{"compound": "CsNaPH", "space_group": "P3m1", "system": "Ca substituting for Na, 1 in 9", "method": "r2SCAN+D3(BJ)", "remark": "doubtful: the result may have an error that comes from the set-up or the analysis", "maximum spin magnetic moment on a single atom [μ_B]": 0.111}
{"compound": "HfMoNiTi", "space_group": "No. 216", "system": "(110) surface, film thickness 4.4 Å", "method": "HSE06", "density of states within about 0.2 eV of the Fermi energy [states/eV per atom]": 0.590}
{"compound": "Si2TaZr2", "space_group": "No. 127", "system": "(100) surface, film thickness 10.2 Å", "method": "r2SCAN", "work function φ [eV]": 3.70}
{"compound": "ordered GaSe0.75S0.25", "space_group": "No. 187", "method": "PET-OMat-S+D3(BJ) (machine-learned potential)", "compression modulus [GPa]": 32}